Formula	Symmetry	Case	Method	Remark	Result	experiment
PbSn2ZnSe2S2	Cm	-	PBEsol	-	V/N 25.6 Å³ per atom	-
cubic CaZrCl6	Fm-3m	-	HSE06	without LO-TO splitting	ω_max(Γ) 354 cm⁻¹	-
tetragonal TaNO	I41md	(001) biaxial strain, ε = +1.5%	PBEsol	-	calculated band gap 1.39 eV	unstrained TaNO (P21/c): band gap 2.5 eV (approximate value)
orthorhombic WNbCSi	Pmm2	-	LDA (VWN)	-	electronic density of states near the Fermi level (within about 0.2 eV) 0.475 states/eV per atom; average Fermi velocity 3.841 10⁵ m/s	-
LuTaN2	P63/mmc	-	HSE06	-	enthalpy of formation -1.61 eV per atom	-
orthorhombic MgSc2Pt2	Immm	-	PET-OMat-S (machine-learned potential)	without LO-TO splitting	ω_max(Γ) 342 cm⁻¹	-
YAgAl	P-62m	-	PBEsol	-	enthalpy of formation -0.46 eV per atom	-
trigonal Mg3Pt2ZnSi2	P3m1	-	WC	-	electronic density of states near the Fermi level (within about 0.2 eV) 0.284 states/eV per atom	-
MgLaAg2Zn2	P-3m1	-	r2SCAN	without LO-TO splitting	ω_max(Γ) 207 cm⁻¹	-
L12 NbZn3	-	-	PBEsol	-	a 3.871 Å; mass density 8.276 g cm⁻³; mean NN distance 2.737 Å	a = 3.934 Å (cubic, ordered Cu3Au-type arrangement, X-ray powder diffraction)
SnGe4O9	C2	-	optB86b-vdW	-	electron effective mass m* 1.19 m_0	-
tetragonal Ba2SrRuO6	I4/m	-	HSE06	not the ground state	net spin moment 0.20 μB per atom	-